Simulation summary

We ran r2SCAN+rVV10 on Hg4TeSe2S (I-42m) and found that its Hg 5d electron count per atom (filled states) is 10, its occupied Hg 5d band centre relative to E_F is -6.78 eV, its Te 5s electron count per atom (filled states) is 1.9, its occupied Te 5s band centre relative to E_F is -11.20 eV, its Te 5p electron count per atom (filled states) is 4.8 and its occupied Te 5p band centre relative to E_F is -2.27 eV.
When Y6TeS12 (R-3) is calculated with DFT (r2SCAN), the Y 4d electron count per atom (filled states) is 1.7, the Te 5s electron count per atom (filled states) is 1.7, the occupied Te 5s band centre relative to E_F is -12.48 eV, the Te 5p electron count per atom (filled states) is 3.0, the S 3p electron count per atom (filled states) is 4.7 and the occupied S 3p band centre relative to E_F is -1.90 eV.
We ran r2SCAN+rVV10 on BiInSeS2 (P21/m) and found that its Bi 6s electron count per atom (filled states) is 1.9, its centre of gravity of the occupied Bi 6s states with respect to the top of the valence band is -9.96 eV, its Bi 6p electron count per atom (filled states) is 2.2, its In 5s electron count per atom (filled states) is 1.0, its centre of gravity of the occupied In 5s states with respect to the top of the valence band is -5.89 eV and its In 5p electron count per atom (filled states) is 1.5.
When Na2In2S3 (C2/m) is calculated with DFT (r2SCAN), the In 5s electron count per atom (filled states) is 1.0, the centre of gravity of the occupied In 5s states with respect to the top of the valence band is -5.61 eV, the In 5p electron count per atom (filled states) is 1.7, the S 3p electron count per atom (filled states) is 4.9 and the centre of gravity of the occupied S 3p states with respect to the top of the valence band is -2.27 eV.
We ran r2SCAN+U on Ni5V(PO4)6 (R3) and found that its Ni 3d electron count per atom (filled states) is 8.1, its centre of gravity of the occupied Ni 3d states with respect to the top of the valence band is -2.62 eV, its V 3d electron count per atom (filled states) is 2.8, its centre of gravity of the occupied V 3d states with respect to the top of the valence band is -4.51 eV, its P 3p electron count per atom (filled states) is 1.0 and its centre of gravity of the occupied P 3p states with respect to the top of the valence band is -5.27 eV.
We ran r2SCAN+rVV10 on RbNa2Te4 (C2/c) and found that its Rb 4p electron count per atom (filled states) is 6.0, its occupied Rb 4p band centre relative to E_F is -11.31 eV, its Te 5s electron count per atom (filled states) is 1.9, its occupied Te 5s band centre relative to E_F is -10.66 eV, its Te 5p electron count per atom (filled states) is 4.5 and its occupied Te 5p band centre relative to E_F is -2.16 eV.
We ran r2SCAN+rVV10 on NaLiTlBr3 (P21/m) and found that its Tl 6s electron count per atom (filled states) is 1.9, its centre of gravity of the occupied Tl 6s states with respect to the top of the valence band is -3.31 eV, its Tl 6p electron count per atom (filled states) is 0.8, its Br 4p electron count per atom (filled states) is 5.6 and its centre of gravity of the occupied Br 4p states with respect to the top of the valence band is -1.54 eV.
When Ca3Ga2Si2 (Immm) is calculated with DFT (r2SCAN), the Ga 4s electron count per atom (filled states) is 1.1, the occupied Ga 4s band centre relative to E_F is -7.27 eV, the Ga 4p electron count per atom (filled states) is 2.7, the occupied Ga 4p band centre relative to E_F is -3.10 eV, the Si 3p electron count per atom (filled states) is 3.7 and the occupied Si 3p band centre relative to E_F is -2.31 eV.
We ran r2SCAN+rVV10 on C12H18FeO6Sn (P-1) and found that its H 1s electron count per atom (filled states) is 0.6, its centre of gravity of the occupied H 1s states with respect to the top of the valence band is -4.49 eV, its C 2p electron count per atom (filled states) is 2.7, its centre of gravity of the occupied C 2p states with respect to the top of the valence band is -4.89 eV, its O 2p electron count per atom (filled states) is 4.5 and its centre of gravity of the occupied O 2p states with respect to the top of the valence band is -5.29 eV.
When Mn2Co2IrPtGa2 (P-4m2) is calculated with DFT (r2SCAN), the Mn 3d electron count per atom (filled states) is 5.6, the occupied Mn 3d band centre relative to E_F is -2.41 eV, the Co 3d electron count per atom (filled states) is 7.9, the occupied Co 3d band centre relative to E_F is -1.72 eV, the Ir 5d electron count per atom (filled states) is 8.1 and the occupied Ir 5d band centre relative to E_F is -3.09 eV.
When WPd5Pt6 (Immm) is calculated with DFT (r2SCAN), the W 5d electron count per atom (filled states) is 4.6, the occupied W 5d band centre relative to E_F is -3.86 eV, the Pd 4d electron count per atom (filled states) is 9.2, the occupied Pd 4d band centre relative to E_F is -2.86 eV, the Pt 5d electron count per atom (filled states) is 8.9 and the occupied Pt 5d band centre relative to E_F is -3.43 eV.
We ran DFT (r2SCAN) on BaMg2Zn3 (Cmcm) and found that its Ba 5p electron count per atom (filled states) is 6.0, its occupied Ba 5p band centre relative to E_F is -14.00 eV, its Zn 3d electron count per atom (filled states) is 10 and its occupied Zn 3d band centre relative to E_F is -7.35 eV.
We ran r2SCAN+rVV10 on Cu3TiTe4 (P-43m) and found that its Te 5p electron count per atom (filled states) is 4.5 and its occupied Te 5p band centre relative to E_F is -2.61 eV.
We ran DFT (r2SCAN) on LaPt3Ga5 (Pnma) and found that its La 5d electron count per atom (filled states) is 2.1, its occupied La 5d band centre relative to E_F is -2.86 eV, its La 4f electron count per atom (filled states) is 0.2, its occupied La 4f band centre relative to E_F is -2.04 eV, its Pt 5d electron count per atom (filled states) is 8.9 and its occupied Pt 5d band centre relative to E_F is -3.93 eV.
When CoPdTeO6 (P-31c) is calculated with r2SCAN+U, the Co 3d electron count per atom (filled states) is 7.1, the centre of gravity of the occupied Co 3d states with respect to the top of the valence band is -2.65 eV, the Pd 4d electron count per atom (filled states) is 7.9, the centre of gravity of the occupied Pd 4d states with respect to the top of the valence band is -3.94 eV, the Te 5s electron count per atom (filled states) is 0.7 and the centre of gravity of the occupied Te 5s states with respect to the top of the valence band is -9.89 eV.
When Ca4Sb2O (P21/m) is calculated with r2SCAN+rVV10, the Sb 5s electron count per atom (filled states) is 1.8, the centre of gravity of the occupied Sb 5s states with respect to the top of the valence band is -8.30 eV, the Sb 5p electron count per atom (filled states) is 4.9, the centre of gravity of the occupied Sb 5p states with respect to the top of the valence band is -1.37 eV, the O 2p electron count per atom (filled states) is 5.4 and the centre of gravity of the occupied O 2p states with respect to the top of the valence band is -3.73 eV.
We ran r2SCAN+U on RbCuGaF6 (C2) and found that its Rb 4p electron count per atom (filled states) is 6.0, its centre of gravity of the occupied Rb 4p states with respect to the top of the valence band is -7.55 eV, its Cu 3d electron count per atom (filled states) is 9.1, its centre of gravity of the occupied Cu 3d states with respect to the top of the valence band is -2.80 eV, its Ga 4s electron count per atom (filled states) is 0.4 and its centre of gravity of the occupied Ga 4s states with respect to the top of the valence band is -6.00 eV.
We ran DFT (r2SCAN) on SrAg2F11 (I4/mcm) and found that its Ag 4d electron count per atom (filled states) is 8.4, its centre of gravity of the occupied Ag 4d states with respect to the top of the valence band is -5.27 eV, its F 2p electron count per atom (filled states) is 5.5 and its centre of gravity of the occupied F 2p states with respect to the top of the valence band is -2.27 eV.
When Na3NiGa2O6 (C2/m) is calculated with r2SCAN+U, the O 2p electron count per atom (filled states) is 5.1 and the centre of gravity of the occupied O 2p states with respect to the top of the valence band is -2.68 eV.
When SbSI (Pnma) is calculated with r2SCAN+rVV10, the Sb 5s electron count per atom (filled states) is 1.9, the centre of gravity of the occupied Sb 5s states with respect to the top of the valence band is -8.13 eV, the Sb 5p electron count per atom (filled states) is 2.4, the S 3p electron count per atom (filled states) is 4.5, the centre of gravity of the occupied S 3p states with respect to the top of the valence band is -2.78 eV and the I 5p electron count per atom (filled states) is 5.2.
We ran DFT (r2SCAN) on TmNi2Si2 (I4/mmm) and found that its Tm 5d electron count per atom (filled states) is 2.3, its occupied Tm 5d band centre relative to E_F is -3.10 eV, its Ni 3d electron count per atom (filled states) is 8.9, its occupied Ni 3d band centre relative to E_F is -2.42 eV, its Si 3p electron count per atom (filled states) is 3.1 and its occupied Si 3p band centre relative to E_F is -3.82 eV.
When TaVF6 (R-3m) is calculated with r2SCAN+U, the Ta 5d electron count per atom (filled states) is 2.4, the centre of gravity of the occupied Ta 5d states with respect to the top of the valence band is -6.04 eV, the V 3d electron count per atom (filled states) is 3.3, the centre of gravity of the occupied V 3d states with respect to the top of the valence band is -1.77 eV, the F 2p electron count per atom (filled states) is 5.6 and the centre of gravity of the occupied F 2p states with respect to the top of the valence band is -7.63 eV.
When SrMgSbI (R-3m) is calculated with r2SCAN+rVV10, the Sb 5s electron count per atom (filled states) is 1.8, the centre of gravity of the occupied Sb 5s states with respect to the top of the valence band is -8.49 eV, the Sb 5p electron count per atom (filled states) is 5.0, the centre of gravity of the occupied Sb 5p states with respect to the top of the valence band is -1.53 eV, the I 5p electron count per atom (filled states) is 5.7 and the centre of gravity of the occupied I 5p states with respect to the top of the valence band is -2.52 eV.
When Mn2PdTe6 (P-31m) is calculated with r2SCAN+rVV10, the Mn 3d electron count per atom (filled states) is 5.5, the occupied Mn 3d band centre relative to E_F is -3.38 eV, the Pd 4d electron count per atom (filled states) is 9.1, the occupied Pd 4d band centre relative to E_F is -3.86 eV, the Te 5s electron count per atom (filled states) is 1.9 and the occupied Te 5s band centre relative to E_F is -11.47 eV.
When La3CoTe (P63/m) is calculated with r2SCAN+rVV10, the La 5d electron count per atom (filled states) is 2.4, the occupied La 5d band centre relative to E_F is -1.88 eV, the La 4f electron count per atom (filled states) is 0.2, the occupied La 4f band centre relative to E_F is -1.48 eV, the Co 3d electron count per atom (filled states) is 7.8 and the occupied Co 3d band centre relative to E_F is -2.14 eV.
When Y2ZnInAl (P21/m) is calculated with DFT (r2SCAN), the Y 4d electron count per atom (filled states) is 2.2, the occupied Y 4d band centre relative to E_F is -1.73 eV, the Zn 3d electron count per atom (filled states) is 9.9, the occupied Zn 3d band centre relative to E_F is -7.46 eV, the In 5s electron count per atom (filled states) is 1.1 and the occupied In 5s band centre relative to E_F is -5.95 eV.
We ran DFT (r2SCAN) on Nb6MoSn (Pm-3) and found that its Sn 5p electron count per atom (filled states) is 2.8 and its occupied Sn 5p band centre relative to E_F is -3.43 eV.
When Ti10Si3As3 (P-62m) is calculated with DFT (r2SCAN), the As 4p electron count per atom (filled states) is 3.8 and the occupied As 4p band centre relative to E_F is -4.48 eV.
We ran DFT (r2SCAN) on KMgH9C2O10 (P-1) and found that its O 2p electron count per atom (filled states) is 4.9 and its centre of gravity of the occupied O 2p states with respect to the top of the valence band is -3.34 eV.
We ran DFT (r2SCAN) on AuSnF (C2) and found that its Au 5d electron count per atom (filled states) is 9.7, its occupied Au 5d band centre relative to E_F is -5.09 eV, its Sn 5s electron count per atom (filled states) is 1.6, its occupied Sn 5s band centre relative to E_F is -6.86 eV, its Sn 5p electron count per atom (filled states) is 1.9 and its occupied Sn 5p band centre relative to E_F is -4.50 eV.
When Sc6SnSi2Se3 (C2/m) is calculated with DFT (r2SCAN), the Si 3p electron count per atom (filled states) is 3.4, the occupied Si 3p band centre relative to E_F is -1.76 eV, the Se 4p electron count per atom (filled states) is 4.8 and the occupied Se 4p band centre relative to E_F is -4.30 eV.
When Zn2AlCr3Se8 (R-3m) is calculated with DFT (r2SCAN), the Zn 3d electron count per atom (filled states) is 10, the centre of gravity of the occupied Zn 3d states with respect to the top of the valence band is -6.89 eV, the Al 3p electron count per atom (filled states) is 1.7, the Cr 3d electron count per atom (filled states) is 4.7, the centre of gravity of the occupied Cr 3d states with respect to the top of the valence band is -2.09 eV and the Se 4p electron count per atom (filled states) is 4.8.